[r2SCAN+SOC] Hf1 Se6 Ti1 V1 (Cm), 2D form, 1-layer slab: magnetic moment per atom = 0.1 μB per atom